Computed values

Crystal, Case, Method, Remark, ¹⁷O NMR quadrupolar coupling parameter C_Q [MHz]
low-density a-InGaZnO4 (ρ = 4.75 g/cm³), "O atom (bonded to 1 Ga and 2 Zn at 1.82 to 1.94 Å), melt-quench model no. 8, without defects", r2SCAN with semicore states, such values missed their lab check; a learned potential made the glass, 3.77